Simulation summary

r2SCAN on HSE06 geometries run on m-ZrO₂, Cl-for-O substitution next to a N-for-O substitution (Cl_O–N_O), charge +3, spin 1/2, on the O site with 3 Zr at a mean 2.09 Å and the O site with 3 Zr at a mean 2.09 Å, about C1 symmetry, nucleus: O with 3 Zr at 2.07 to 2.14 Å, 2.7 Å from the atom with the most spin (remark: in a test radical the isotropic part was over 25% off the all-electron value) finished: isotropic ¹⁷O hyperfine coupling a = -10.9 MHz, axial ¹⁷O hyperfine coupling b (A∥ = a + 2b) = -5.58 MHz
PBEsol on HSE06 geometries run on α-Al2O3 in R-3c, Hf on Al's site next to La on Al's site, charge 0, spin 1/2, about C3 symmetry, nucleus: O with 3 Al at 1.84 to 1.98 Å and 1 Hf at 2.06 Å, 2.06 Å from the atom with the most spin, mean of 3 alike finished: isotropic ¹⁷O hyperfine coupling a = 1.63 MHz, axial ¹⁷O hyperfine coupling b (A∥ = a + 2b) = -2.48 MHz, quadrupole coupling eQVzz/h of ¹⁷O = 2.43 MHz, net spin on the atom (in its Voronoi cell) = 0.032 electrons
DD-PBE0 on HSE06 geometries run on monoclinic HfO₂ in P2₁/c, #14, La-for-Hf substitution next to an Y-for-Hf substitution (La_Hf–Y_Hf), charge -1, spin 1/2, about C1 symmetry, nucleus: O with 1 Hf at 2.06 Å, 1 O at 2.13 Å, 1 Y at 2.17 Å and 1 La at 2.30 Å, with the most spin (remark: this charge is never the stable one) finished: isotropic ¹⁷O hyperfine coupling a = -50.0 MHz, axial ¹⁷O hyperfine coupling b (A∥ = a + 2b) = -88.1 MHz, quadrupole coupling eQVzz/h of ¹⁷O = -9.55 MHz, net spin on the atom (in its Voronoi cell) = 0.537 electrons